Simulation summary

| crystal | case | functional | remark | result |
|---|---|---|---|---|
| breaking of the Y-O bond in a cluster model of Y₂O₃, Y(OH)F(H₂O)-OY(OH)₂(H₂O), on reaction with H₃PO₄ in the aqueous phase | 1 M etchant, 3 more waters treated explicitly, bond from the metal to the incoming group forms first | ωB97M-V/SMD//B3LYP-D4 | this method missed its lab check; the vibrations don't confirm a saddle; includes the metal's uptake of water; the metal may hold too few waters; forms with a further bridge, which can be much lower, were left out | Gibbs free energy of the fourth transition state (Y-O bond cleavage) relative to the separated reactants at 25 °C -139.7 kJ/mol |
| Si–Si bond oxidation in SiH(SiH₃)F-SiH₃ (Si cluster model) by aqueous HO₂⁻ | 3 additional explicit water molecules, 1 M etchant, stepwise oxidation | PBE0-D3(BJ)/SMD//B3LYP-D4 | this method missed its lab check | Gibbs energy of the fourth transition state relative to the separated reactants (Si-O forms, Si-Si breaks, O-O breaks and H transfer, 25 °C) -10.4 kJ/mol; Gibbs free energy change from the separated reactants to the product complex at 25 °C -520.0 kJ/mol |
| aqueous-phase acidic hydrolysis of the silicon–nitrogen bond by H₃O⁺ in silicon nitride modeled as the Si(NH₂)₂F-NHSiH₃ cluster | 3 additional explicit water molecules, 1 M etchant, associative mechanism | LC-ωPBE-D3(BJ)/SMD//B3LYP-D4 | this method missed its lab check | TS4 Gibbs free energy w.r.t. reactants at infinite separation (Si–O bond making, 25 °C) -38.8 kJ/mol; G_rel of the 4th intermediate (adduct, 25 °C, separated reactants as reference) -54.4 kJ/mol; G_rel of the fifth TS (3 H transfers) at 25 °C, referenced to the free reactants -36.7 kJ/mol; free energy of intermediate 5 (adduct) at 25 °C with respect to the separated reactants -98.2 kJ/mol; G_rel of the 6th TS (Si–N bond scission, T = 25 °C, zero at separated reactants) -66.7 kJ/mol; Gibbs free energy change from the separated reactants to the product complex at 25 °C -99.6 kJ/mol |
| HF₂⁻-induced splitting of the Si–N bond of the water-solvated silicon nitride cluster Si(NH₂)₂(OH)-N(SiH₃)₂ | 3 additional explicit water molecules, 1 M etchant, associative mechanism | ωB97M-V/C-PCM//B3LYP-D4 | this method missed its lab check | Gibbs free energy of the fourth transition state (Si-N bond cleavage) relative to the separated reactants at 25 °C 56.7 kJ/mol; Gibbs free energy change from the separated reactants to the product complex at 25 °C -43.0 kJ/mol |
| aqueous-phase Si-C bond scission by acidic hydrolysis (H₃O⁺) in the Si(CH₂SiH₃)₂(OH)-CH₂SiH₃ cluster model of SiC or SiCO | extra explicit H2O: 3, etchant: 1 mol/L, mechanism: dissociative | ωB97M-V/C-PCM//B3LYP-D4 | this method missed its lab check; no saddle was found, so a constrained structure stands in for it; in ωB97M-V/SMD it lies below a neighboring minimum, so is no barrier from that side; probably too high, as the hydronium must stay beside the bond | Gibbs energy of the fourth transition state relative to the separated reactants (Si-O forms and H transfer, 25 °C) 105.3 kJ/mol |
| SiF₃-OH(aq) hydrolysis via Si–O scission | microsolvated by 3 additional waters, in pure water, associative channel | ωB97M-V/C-PCM//B3LYP-D4 | this method missed its lab check | Gibbs free energy of the fourth transition state (Si-O bond cleavage) relative to the separated reactants at 25 °C 22.0 kJ/mol; Gibbs free energy change from the separated reactants to the product complex at 25 °C 16.4 kJ/mol |
| the aqueous cleavage of the Si-Sn bond of SiH2(OH)-SnH3 (a cluster model of SiGeSn) by HF2⁻ | 3 further explicit waters, etchant at 1 mol/L, direct path with no adduct | DLPNO-CCSD(T)/CBS//B3LYP-D4 plus ωB97M-V/SMD solvation | this method missed its lab check | Gibbs free energy change at 25 °C from the separated reactants to transition state 4 (in which 2 H transfers occur) 14.1 kJ/mol; Gibbs free energy change from the separated reactants to the product complex at 25 °C -88.1 kJ/mol |
| Si(NH₂)₂F-N(SiH₃)₂ + H2O reaction in aqueous solution (Si–N cleavage, silicon nitride cluster model) | microsolvated by 3 additional waters, in pure water, associative channel | PBE0-D3(BJ)/SMD//B3LYP-D4 | this method missed its lab check | Gibbs energy of the fourth transition state relative to the separated reactants (Si-O forms and H transfer, 25 °C) 35.1 kJ/mol; G_rel of the 4th intermediate (adduct, 25 °C, separated reactants as reference) -40.5 kJ/mol; free energy of intermediate 5 (adduct) at 25 °C with respect to the separated reactants 21.7 kJ/mol; Gibbs energy of the sixth transition state relative to the separated reactants (H transfer, 25 °C) 26.6 kJ/mol; relative free energy ΔG of the adduct intermediate Int6 at 25 °C with the separated reactants taken as zero 25.2 kJ/mol; Gibbs free energy change from the separated reactants to the product complex at 25 °C -43.5 kJ/mol |
| the aqueous cleavage of the Si-O bond of Si(OH)2F-OSiH3 (a cluster model of SiO2) by water | 3 further explicit waters, in pure water, associative path | ωB97M-V/C-PCM//B3LYP-D4 | this method missed its lab check | Gibbs free energy of the fourth transition state (Si-O bond cleavage) relative to the separated reactants at 25 °C 55.2 kJ/mol; Gibbs free energy change from the separated reactants to the product complex at 25 °C 23.5 kJ/mol |
| Si-N bond breaking by aqueous NH₄⁺/HF₂⁻ etchant in the Si nitride model cluster SiF₃-NHSiH₃ | microsolvated by 3 additional H2O, c(preassociated etchant) = 1 mol/L, associative path | PBE0-D3(BJ)/SMD//B3LYP-D4 | this method missed its lab check; no saddle was found, so a constrained structure stands in for it | Gibbs free energy of the fourth transition state (Si-N bond cleavage) relative to the separated reactants at 25 °C -37.8 kJ/mol |
| Si(OH)₂F-NHSiH₃ + H2O reaction in aqueous solution (Si–N cleavage, silicon nitride cluster model) | microsolvated by 3 additional waters, in pure water, associative channel | r2SCAN-D4/SMD//B3LYP-D4 | this method missed its lab check | Gibbs free energy of the fourth transition state (Si-N bond cleavage) relative to the separated reactants at 25 °C 6.6 kJ/mol; Gibbs free energy change from the separated reactants to the product complex at 25 °C -28.9 kJ/mol |
| the aqueous cleavage of the Si-O bond of SiF3-OSiH3 (a cluster model of SiO2) by F⁻ | 3 further explicit waters, etchant at 1 mol/L, associative path | PBE0-D3(BJ)/SMD//B3LYP-D4 | this method missed its lab check | Gibbs free energy of the fourth transition state (Si-O bond cleavage) relative to the separated reactants at 25 °C 4.7 kJ/mol; Gibbs free energy change from the separated reactants to the product complex at 25 °C -20.6 kJ/mol |